Calculated properties

Calculations on monoclinic Hf2Se3 in #9 with r²SCAN+rVV10 yield a net spin moment of 0.0 μ_B/atom.
Calculations on monoclinic V5C2 (1 5 0) in #12 with DFT-r2SCAN yield an E_vac − EF of 3.4 eV.
With r²SCAN+rVV10, we obtain for ZnGa2GeN4 in Pmn21 a compression modulus of 196 GPa.
With r²SCAN+rVV10, we obtain for Rh2Pt7 in P-31m a net spin moment of 0.5 μ_B/atom.
Calculations on schafarzikite-type NiSb2O4 (1 1 0) with DFT-r2SCAN yield a surface formation energy of 0.3 J/m2.
With r²SCAN, for the best-conducting or the mean polarisation, we obtain for orthorhombic Hf3Co2Si3 in #63 (remark: above a zero of ε1 at 0.68 eV that is too damped to count) an energy of the first plasmon for the polarisation of highest conductivity or averaged over polarisations of 19.62 eV.
With DFT-r2SCAN, we obtain for monoclinic Cu2CdGeTe3Se (0 1 0) in #8 a surface formation energy of 0.5 J/m2.
With DFT-HSE06, we obtain for monoclinic BaMn2Ru4O11 in #15 a calculated band gap of 0.1 eV.